formula; space group; functional; ρλ product along the least favorable axis [×10⁻¹⁶ Ω m²]
IrSe3Y4; Cmmm; DFT (r2SCAN); 143
AgAu2Ga2Sr; P-3m1; DFT (r2SCAN); 32.8